| Compound | Symmetry | Case | Functional | Result |
|---|---|---|---|---|
| Cs2AgRhCl6 | Fm-3m | - | PET-OMAD-S (machine-learned potential) | E_f -1.2 eV/atom |
| GaAl6Sb4As3 | R3m | - | r2SCAN meta-GGA | volume per atom 27 Å3/atom |
| NiPtAu2Ag4 | Pm | +3% biaxial strain in the (001) plane | r2SCAN meta-GGA | average DOS within approximately ±0.2 eV of the Fermi level 0.476 states/eV per atom; strain-induced change in total energy 18.04 meV per atom; mean biaxial stress (tension positive) 5.417 GPa |
| Lu6TaO12 | R-3 | - | DFT (PBEsol) | volume per atom 13 Å3/atom |